Computed values

GGA-PBEsol gives InGaAl4N6 (Cm, #8) a lattice constant a of 11.74 Å, a unit-cell edge length b of 3.183 Å and a lattice constant c of 7.567 Å. GGA-PBE gives LuAl3O6 (Cm) a lattice constant a of 12.40 Å, a unit-cell edge length b of 3.103 Å and a lattice constant c of 5.874 Å. GGA-PBE gives a selenium dopant on a phosphorus site (Se_P) (next to 4 In) in In3Al3P2Sb4 (P3m1, #156) (1 in every 6 substituted) a lattice constant a of 4.411 Å, a lattice constant c of 21.59 Å, an average distance from the impurity site to the 4 nearest atoms of 2.810 Å and a relative variation of the volume per atom of 1.539 %. GGA-PBE predicts that a nitrogen dopant on an oxygen site (N_O) (next to 2 Nb) in Ba2ZrNbO6 (P4/mmm, #123) (1 in every 24 substituted) has a lattice constant a of 4.180 Å, a lattice constant c of 8.338 Å, an average distance from the impurity site to the 2 nearest atoms of 2.002 Å and a relative variation of the volume per atom of 0.096 %. r²SCAN predicts that SnSi2 (Cm, #8) has a lattice constant a of 13.66 Å, a unit-cell edge length b of 4.084 Å, a lattice constant c of 11.65 Å and a ∠(a, c) of the conventional cell of 115.5 degrees. GGA-PBEsol predicts that ordered Mg0.25Cd0.75O (P-43m, #215) has a lattice constant a of 4.937 Å. GGA-PBEsol gives Be3Mg (P-6m2, #187) a lattice constant a of 2.621 Å, a lattice constant c of 7.736 Å, a density of 1.853 g/cm3, a ⟨dNN⟩ of 2.339 Å and a Mg–neighbour distance averaged over the 12 closest atoms of 2.649 Å. r²SCAN gives O substituting for N (site 5 of 8) in SiGe5N8 (Pm) (12.5% O) a lattice constant a of 8.051 Å, a unit-cell edge length b of 3.094 Å, a lattice constant c of 8.037 Å, an average distance from the impurity site to the 3 nearest atoms of 1.889 Å and a relative variation of the volume per atom of 3.313 %. GGA-PBEsol predicts that SrHfSb2Te2 (Pmm2, #25) (at a (100) biaxial strain of -0.75%, indices referred to the ordered structure's axes) has a lattice constant a of 4.193 Å, a unit-cell edge length b of 4.262 Å and a lattice constant c of 9.208 Å. GGA-PBE predicts that a bismuth dopant on a germanium site (Bi_Ge) (site 1 of 2) in ordered Hf0.5Zr0.5GeO4 (I-4, #82) (1 in every 4 substituted) has a lattice constant a of 5.024 Å, a lattice constant c of 10.71 Å, an average distance from the impurity site to the 4 nearest atoms of 2.124 Å and a relative variation of the volume per atom of 5.742 %. GGA-PBE predicts that a sulfur dopant on an antimony site (S_Sb) (site 3 of 4) in In5AlAs2Sb4 (P3m1, #156) (1 in every 16 substituted) has a lattice constant a of 4.530 Å, a lattice constant c of 22.15 Å, an average distance from the impurity site to the 4 nearest atoms of 2.740 Å and a relative variation of the volume per atom of -0.765 %. r²SCAN predicts that a vanadium dopant on a germanium site in ordered Ge0.5Sn0.5O2 (Cmmm, #65) (1 in every 4 substituted) has a lattice constant a of 6.446 Å, a unit-cell edge length b of 6.533 Å, a lattice constant c of 3.059 Å, an average distance from the impurity site to the 6 nearest atoms of 1.946 Å and a relative variation of the volume per atom of 0.611 %.